Computed values

| formula | space group | system | functional | remark | calculated band gap [eV] | experiment |
|---|---|---|---|---|---|---|
| 2H-TaS2 | - | +1.5% strain applied along the [1-100] axis | HSE06+D3(BJ) | - | 0.00 | - |
| FeGa3 | P42/mnm, no. 136 | - | PBEsol | - | 0.37 | - |
| RuNiSi2 | Cm | - | MVS | - | 0.00 | - |
| Fr2TlInI6 | Fm-3m, no. 225 | using the Fr2TlInBr6 cell parameters | HSE06 | - | 0.79 | - |
| Ag2AlBS4 | I-4, no. 82 | -1.5% (001) biaxial strain | HSE06 | - | 3.29 | - |
| Be2Mg2OTe3 | P-4m2 | - | DD-RSH-CAM | - | 2.14 | - |
| CaSnTe2 | P4/mmm | - | HSE06 | - | 0.40 | - |
| Ca4MnFeN4 | Cm | - | SOGGA | not the ground state | 0.00 | - |
| Rb3InI4 | Cmmm, no. 65 | - | SOGGA11-X | - | 5.19 | - |
| wurtzite CdO | - | (10-10) in-plane biaxial strain of +4.5%, no out-of-plane cell relaxation | HISS | - | 1.79 | unstrained CdO (Fm-3m): optical gap = 2.5 eV |
| Ta4NbW5 | P4/mmm, no. 123 | - | HSE06 | - | 0.00 | - |
| Pt4AuCuSn2 | Amm2, no. 38 | - | HSE06 | - | 0.00 | - |
| Ba2Zn2As2O | I4/mmm | - | HSE06 | - | 0.00 | - |
| Zn6Te5O | P31m, no. 157 | - | PBEsol | - | 0.00 | - |
| LaBiFeAlO6 | R3, no. 146 | - | PBEsol | not the ground state | 0.57 | - |
| Mg2Zn2S3Te | R3m, no. 160 | -0.75% (0001) biaxial strain | M05 | - | 2.17 | - |